Simulation summary

V2RuIrRh8 (C2/m), +1.2% shear strain between [100] and [010]
functional: r2SCAN meta-GGA
average nearest-neighbour interatomic distance: 2.636 Å
minimum distance from V to its nearest neighbors: 2.633 Å
largest V–ligand distance in the first coordination shell: 2.695 Å

Fe4CoPdAu2 (I4/mmm), on the lattice of Fe4CoPdNi2
functional: DFT (PBEsol)
average nearest-neighbour interatomic distance: 2.461 Å
mean Au-site bond distance (CN = 12): 2.588 Å